Computed values

Task: estimate the r²SCAN+rVV10 result for a surface N atom (bonded to 3 Ti, and to Ti of the adsorbate; level with the adsorbate-free surface's top heavy atom) beside the adsorbed product of the step N-H* + TiI4 → N-TiI3* + HI on NH-terminated TiN(111) (1 ML of NH on the sites of the next N layer) (coverage 1.08 per nm²) (remark: an idealized termination; the product may have lower forms).
Answer: distance from N to its nearest bonded Ti neighbour 2.02 Å, largest bonded N–Ti distance 2.05 Å and substrate–adsorbate bond distance d(N–Ti) 1.91 Å

Task: estimate the RPBE on r²SCAN geometries result for Si on W's site in amorphous W2N (mean over sites) (remark: not checked against measurements; a learned potential made the glass; some hops differ from the host atom's; sites were chosen for an easy hop of the host's atom).
Answer: binding energy to a neighboring W vacancy (positive = attractive) -0.20 eV